## Ba2NF (No. 141)
r²SCAN results
theoretical energy gap: 0.5 eV

## La2Pd4AuGa3 (P-4m2)
r²SCAN results
⟨q_Bader⟩(La): 1.63 e
⟨q_Bader⟩(Pd): -0.79 e
⟨q_Bader⟩(Au): -0.68 e
⟨q_Bader⟩(Ga): 0.19 e

## C6H7BrN2O3Pb (No. 14)
r2SCAN+rVV10 shifted to the HSE06 gap results
long-wavelength refractive index: 1.84
ε_inf: 3.39
refractive index at a wavelength of 589 nm: 1.89
long-wavelength birefringence: 0.141
double refraction for 589 nm light: 0.157
reciprocal dispersive power: 20

## Ba2In3Sn (Cm)
r²SCAN results
imaginary part of the dielectric constant due to interband transitions at 0.5 eV: 35
imaginary part of the dielectric constant due to interband transitions at 0.75 eV: 28
imaginary part of the dielectric constant due to interband transitions at 1 eV: 24
imaginary part of the dielectric constant due to interband transitions at 1.25 eV: 21
imaginary part of the dielectric constant due to interband transitions at 1.5 eV: 21
imaginary part of the dielectric constant due to interband transitions at 2 eV: 22

## V3Te (Pm-3n)
r²SCAN results
remark: metallic, and in good metals electrons carry most of the heat
Pugh ratio (K/G): 1.79
longitudinal wave velocity: 6.45 km s⁻¹
transverse acoustic velocity: 3.65 km s⁻¹
average speed of sound: 4.06 km s⁻¹
ΘD: 495 K
minimum phonon thermal conductivity: 1.3 W/(m·K)

## Zr2AgC (Cmcm)
r²SCAN results
theoretical energy gap: 0.0 eV

## Na3VO4·3H2O (R3)
r²SCAN results
hole eff. mass (ab plane): 11 m0
hole effective mass along the c axis: 16 m0

## weberite-type TaHo3O7
r²SCAN results
effective hole mass parallel to a: 1.2 m0
hole effective mass along the b axis: 2.7 m0
hole effective mass along the c axis: 3.4 m0